Ca3ZnAl3Ga2 (space group P-62m) | SevenNet-0 (machine-learned potential) | polycrystalline shear modulus in the Voigt-Reuss-Hill approximation: 20.05 GPa | Hill-averaged Young's modulus: 52.92 GPa | second-order elastic constant C11: 71.63 GPa | second-order elastic constant C12: 34.32 GPa | second-order elastic constant C13: 38.02 GPa | second-order elastic constant C33: 76.37 GPa
Sc2Hf2O7 (space group Fd-3m) | SevenNet-l3i5 (machine-learned potential) | polycrystalline shear modulus in the Voigt-Reuss-Hill approximation: 82.54 GPa | Hill-averaged Young's modulus: 212.8 GPa | second-order elastic constant C11: 329.1 GPa | second-order elastic constant C12: 87.37 GPa | second-order elastic constant C44: 63.66 GPa | VRH Poisson's ratio: 0.289
ordered Ba0.375Sr0.625Sn2 (space group #6) | PET-OMAD-S (machine-learned potential) | polycrystalline shear modulus in the Voigt-Reuss-Hill approximation: 12.91 GPa | Hill-averaged Young's modulus: 33.17 GPa | ω_max(Γ) of the simulation cell: 171.3 cm⁻¹ | mixing enthalpy with respect to Pnma BaSn2 and Pnma SrSn2: 14.99 meV/atom | VRH Poisson's ratio: 0.285 | longitudinal wave speed c_L in a polycrystal: 2.687 km s⁻¹
Mg3Zn3S2Te4 (space group #1) | PET-OMat-S+D3(BJ) (machine-learned potential) | polycrystalline shear modulus in the Voigt-Reuss-Hill approximation: 18.16 GPa | Hill-averaged Young's modulus: 48.37 GPa | ω_max(Γ) of the simulation cell: 362.8 cm⁻¹ | mixing enthalpy with respect to Imm2 Zn3STe2 and Imm2 Mg3STe2: 32.57 meV/atom | VRH Poisson's ratio: 0.332 | longitudinal wave speed c_L in a polycrystal: 4.082 km s⁻¹
Li3IrO4 (space group #65) | SevenNet-l3i5 (machine-learned potential) (remark: not the ground state) | polycrystalline shear modulus in the Voigt-Reuss-Hill approximation: 40.13 GPa | Hill-averaged Young's modulus: 106.4 GPa | VRH Poisson's ratio: 0.326 | longitudinal wave speed c_L in a polycrystal: 5.016 km s⁻¹ | v_t (polycrystal): 2.551 km s⁻¹ | Θ_D (elastic): 404.4 K
ordered Sn0.25Ge0.125Si0.625 (space group #25) | PET-OMat-S (machine-learned potential) | polycrystalline shear modulus in the Voigt-Reuss-Hill approximation: 42.35 GPa | Hill-averaged Young's modulus: 104.6 GPa | VRH Poisson's ratio: 0.235 | empirically estimated Vickers hardness: 6.395 GPa | longitudinal wave speed c_L in a polycrystal: 5.628 km s⁻¹ | v_t (polycrystal): 3.312 km s⁻¹
Sb2OSSe (space group #12) | SevenNet-0+D3(BJ) (machine-learned potential) | polycrystalline shear modulus in the Voigt-Reuss-Hill approximation: 14.24 GPa | Hill-averaged Young's modulus: 37.17 GPa | VRH Poisson's ratio: 0.305
Rb2NaCaF6 (space group #225) | PBEsol | polycrystalline shear modulus in the Voigt-Reuss-Hill approximation: 13.62 GPa | Hill-averaged Young's modulus: 36.03 GPa | second-order elastic constant C11: 71.85 GPa | second-order elastic constant C12: 14.78 GPa | second-order elastic constant C44: 7.89 GPa | VRH Poisson's ratio: 0.322
Sr6Pb2SO (space group #225) | PBEsol | polycrystalline shear modulus in the Voigt-Reuss-Hill approximation: 27.91 GPa | Hill-averaged Young's modulus: 67.44 GPa | ω_max(Γ) of the simulation cell: 296.5 cm⁻¹ | VRH Poisson's ratio: 0.208 | longitudinal wave speed c_L in a polycrystal: 3.759 km s⁻¹ | v_t (polycrystal): 2.282 km s⁻¹
Hf2Nb2CN3 (space group P4/mmm) | SevenNet-0 (machine-learned potential) | polycrystalline shear modulus in the Voigt-Reuss-Hill approximation: 101.0 GPa | Hill-averaged Young's modulus: 270.7 GPa | second-order elastic constant C11: 563.6 GPa | second-order elastic constant C12: 166.2 GPa | second-order elastic constant C13: 151.1 GPa | second-order elastic constant C33: 495.6 GPa
Ta4MoPd (space group #123) | MACE-MPA-0 (machine-learned potential) | polycrystalline shear modulus in the Voigt-Reuss-Hill approximation: 62.19 GPa | Hill-averaged Young's modulus: 170.9 GPa | second-order elastic constant C11: 317.0 GPa | second-order elastic constant C12: 183.2 GPa | second-order elastic constant C13: 189.7 GPa | second-order elastic constant C33: 279.9 GPa
CaInN (space group #129) | PET-MAD-S 1.6 (machine-learned potential) | polycrystalline shear modulus in the Voigt-Reuss-Hill approximation: 45.71 GPa | Hill-averaged Young's modulus: 113.7 GPa | second-order elastic constant C11: 120.2 GPa | second-order elastic constant C12: 39.84 GPa | second-order elastic constant C13: 44.14 GPa | second-order elastic constant C33: 182.5 GPa
Sc2InYN4 (space group Cmmm) | LDA | polycrystalline shear modulus in the Voigt-Reuss-Hill approximation: 125.7 GPa | Hill-averaged Young's modulus: 312.9 GPa | VRH Poisson's ratio: 0.245 | longitudinal wave speed c_L in a polycrystal: 7.857 km s⁻¹ | v_t (polycrystal): 4.564 km s⁻¹
NaLi3Sr2S4 (space group #8) | PET-MAD-S 1.6 (machine-learned potential) | polycrystalline shear modulus in the Voigt-Reuss-Hill approximation: 28.05 GPa | Hill-averaged Young's modulus: 69.70 GPa | VRH Poisson's ratio: 0.242 | longitudinal wave speed c_L in a polycrystal: 5.551 km s⁻¹ | v_t (polycrystal): 3.237 km s⁻¹ | Θ_D (elastic): 384.2 K
Sr2Lu2Cu2Se3S3 (space group #8) | PET-OMAD-S (machine-learned potential) | polycrystalline shear modulus in the Voigt-Reuss-Hill approximation: 31.78 GPa | Hill-averaged Young's modulus: 79.89 GPa | ω_max(Γ) of the simulation cell: 286.2 cm⁻¹ | mixing enthalpy with respect to Cmcm SrLuCuSe3 and Cmcm SrLuCuS3: 0.340 meV/atom | VRH Poisson's ratio: 0.257 | longitudinal wave speed c_L in a polycrystal: 3.936 km s⁻¹
KNbO2 (space group #160) | PET-OMat-S (machine-learned potential) | polycrystalline shear modulus in the Voigt-Reuss-Hill approximation: 74.07 GPa | Hill-averaged Young's modulus: 187.0 GPa | second-order elastic constant C11: 271.1 GPa | second-order elastic constant C12: 96.34 GPa | second-order elastic constant C13: 39.35 GPa | second-order elastic constant C33: 288.6 GPa
BaSn3Te4 (space group #221) | PET-OMAD-S (machine-learned potential) | polycrystalline shear modulus in the Voigt-Reuss-Hill approximation: 18.79 GPa | Hill-averaged Young's modulus: 48.32 GPa | ω_max(Γ) of the simulation cell: 158.4 cm⁻¹ | VRH Poisson's ratio: 0.286 | longitudinal wave speed c_L in a polycrystal: 3.215 km s⁻¹ | v_t (polycrystal): 1.761 km s⁻¹
CoNi3Al2 (space group #10) | MACE-MPA-0 (machine-learned potential) | polycrystalline shear modulus in the Voigt-Reuss-Hill approximation: 71.95 GPa | Hill-averaged Young's modulus: 188.8 GPa | VRH Poisson's ratio: 0.312 | longitudinal wave speed c_L in a polycrystal: 6.181 km s⁻¹ | v_t (polycrystal): 3.231 km s⁻¹ | Θ_D (elastic): 475.3 K
WPdSi2 (space group #123) | PET-OMAD-S (machine-learned potential) | polycrystalline shear modulus in the Voigt-Reuss-Hill approximation: 42.87 GPa | Hill-averaged Young's modulus: 120.0 GPa | second-order elastic constant C11: 244.3 GPa | second-order elastic constant C12: 216.3 GPa | second-order elastic constant C13: 132.7 GPa | second-order elastic constant C33: 337.1 GPa
NaAg3HfSe4 (space group #215) | PET-OMAD-S (machine-learned potential) | polycrystalline shear modulus in the Voigt-Reuss-Hill approximation: 7.95 GPa | Hill-averaged Young's modulus: 22.09 GPa | second-order elastic constant C11: 53.08 GPa | second-order elastic constant C12: 23.52 GPa | second-order elastic constant C44: 5.11 GPa | VRH Poisson's ratio: 0.390
CdHg2ZnTe3S (space group #6) | Stillinger-Weber (force field) | polycrystalline shear modulus in the Voigt-Reuss-Hill approximation: 16.82 GPa | Hill-averaged Young's modulus: 45.37 GPa | ω_max(Γ) of the simulation cell: 382.9 cm⁻¹ | mixing enthalpy with respect to Amm2 CdHg2ZnTe4 and Amm2 CdHg2ZnS4: 25.63 meV/atom | VRH Poisson's ratio: 0.348 | longitudinal wave speed c_L in a polycrystal: 3.235 km s⁻¹
LaBiAl2O6 (space group #146) | LDA | polycrystalline shear modulus in the Voigt-Reuss-Hill approximation: 113.0 GPa | Hill-averaged Young's modulus: 280.2 GPa | second-order elastic constant C11: 356.4 GPa | second-order elastic constant C12: 122.5 GPa | second-order elastic constant C13: 77.69 GPa
LuSc3S3O4 (space group #38) | MACE-MPA-0+D3(BJ) (machine-learned potential) | polycrystalline shear modulus in the Voigt-Reuss-Hill approximation: 40.88 GPa | Hill-averaged Young's modulus: 108.3 GPa | ω_max(Γ) of the simulation cell: 570.2 cm⁻¹ | VRH Poisson's ratio: 0.324 | longitudinal wave speed c_L in a polycrystal: 5.637 km s⁻¹ | v_t (polycrystal): 2.875 km s⁻¹
In4Ga2P3As3 (space group #156) | PET-OMAD-S (machine-learned potential) | polycrystalline shear modulus in the Voigt-Reuss-Hill approximation: 29.54 GPa | Hill-averaged Young's modulus: 76.37 GPa | second-order elastic constant C11: 106.0 GPa | second-order elastic constant C12: 41.56 GPa | second-order elastic constant C13: 34.67 GPa | second-order elastic constant C33: 119.5 GPa
MgAg2SnSe3Te (space group Cm) | PET-OMat-S (machine-learned potential) | polycrystalline shear modulus in the Voigt-Reuss-Hill approximation: 13.08 GPa | Hill-averaged Young's modulus: 35.46 GPa | VRH Poisson's ratio: 0.355 | longitudinal wave speed c_L in a polycrystal: 3.393 km s⁻¹ | v_t (polycrystal): 1.608 km s⁻¹ | Θ_D (elastic): 174.0 K
chalcopyrite CuBSe2 | PBEsol | polycrystalline shear modulus in the Voigt-Reuss-Hill approximation: 52.43 GPa | Hill-averaged Young's modulus: 134.1 GPa | second-order elastic constant C11: 152.1 GPa | second-order elastic constant C12: 76.92 GPa | second-order elastic constant C13: 77.88 GPa
Ba3Sc2S6 (space group #139) | PET-OMat-S (machine-learned potential) | polycrystalline shear modulus in the Voigt-Reuss-Hill approximation: 22.17 GPa | Hill-averaged Young's modulus: 57.62 GPa | second-order elastic constant C11: 80.57 GPa | second-order elastic constant C12: 42.54 GPa | second-order elastic constant C13: 26.77 GPa | second-order elastic constant C33: 79.40 GPa
CuCd2Zn3O6 (space group #146) | PET-OMat-S (machine-learned potential) | polycrystalline shear modulus in the Voigt-Reuss-Hill approximation: 23.63 GPa | Hill-averaged Young's modulus: 65.98 GPa | second-order elastic constant C11: 137.2 GPa | second-order elastic constant C12: 88.93 GPa | second-order elastic constant C13: 83.23 GPa | second-order elastic constant C33: 171.9 GPa
Sr3CaRh6Mg2 (space group #160) | PET-OMat-S (machine-learned potential) | polycrystalline shear modulus in the Voigt-Reuss-Hill approximation: 29.42 GPa | Hill-averaged Young's modulus: 78.42 GPa | ω_max(Γ) of the simulation cell: 300.5 cm⁻¹ | mixing enthalpy with respect to R-3m Ca2Rh3Mg and R-3m Sr2Rh3Mg: 4.374 meV/atom | VRH Poisson's ratio: 0.333 | longitudinal wave speed c_L in a polycrystal: 4.207 km s⁻¹
Sc2CuAl3 (space group #166) | MACE-MPA-0 (machine-learned potential) | polycrystalline shear modulus in the Voigt-Reuss-Hill approximation: 66.46 GPa | Hill-averaged Young's modulus: 163.2 GPa | second-order elastic constant C11: 189.5 GPa | second-order elastic constant C12: 56.75 GPa | second-order elastic constant C13: 52.15 GPa | second-order elastic constant C33: 199.6 GPa
VTa2N3 (space group #155) | PET-MAD-S 1.6 (machine-learned potential) | polycrystalline shear modulus in the Voigt-Reuss-Hill approximation: 216.2 GPa | Hill-averaged Young's modulus: 535.3 GPa | second-order elastic constant C11: 609.8 GPa | second-order elastic constant C12: 211.0 GPa | second-order elastic constant C13: 166.3 GPa | second-order elastic constant C33: 765.0 GPa
Mg2Hg4Se5S (space group #8) | PBEsol | polycrystalline shear modulus in the Voigt-Reuss-Hill approximation: 14.15 GPa | Hill-averaged Young's modulus: 38.83 GPa | ω_max(Γ) of the simulation cell: 335.9 cm⁻¹ | mixing enthalpy with respect to Cmc21 MgHg2S3 and Cmc21 MgHg2Se3: -4.410 meV/atom | VRH Poisson's ratio: 0.372 | longitudinal wave speed c_L in a polycrystal: 3.272 km s⁻¹